First-principles data

crystal & symmetry & functional & result \\
\hline
stannite Ag2ZnSiS4 & - & r²SCAN+SOC & hole conductivity effective mass (directional harmonic mean) 1.096 m0 \\
Ti2TaCu6 & P6/mmm & HSE06 & N(E) within ~0.2 eV of E_F 0.396 states/eV per atom \\